{"formula": "interstitial O2 in a-InGaZnO4", "case": "site by a void, relaxed structure for q = 0: triplet O2, r(O–Zn) = 2.46 Å at one end, no O–metal bond at the other", "xc": "r2SCAN", "remark": "a learned potential made the glass; not checked against measurements, and a related check on crystals missed; one site in one model", "(0/2-) charge transition level below the CBM [eV]": 0.52, "(0/1-) charge transition level below the CBM [eV]": 0.95, "(1-/2-) charge transition level below the CBM [eV]": 0.10}
{"formula": "F on O's site in amorphous In-Ga-Zn oxide (In:Ga:Zn = 1:1:4)", "case": "at an O site originally bonded to Ga at 1.84 Å, Zn at 1.99 Å, In at 2.18 Å, Zn at 2.25 Å", "xc": "HISS", "remark": "a learned potential made the glass; not checked against measurements; one site in one model; in a larger cell the conduction band may take its electrons", "(1+/1-) charge transition level below the CBM [eV]": -0.20}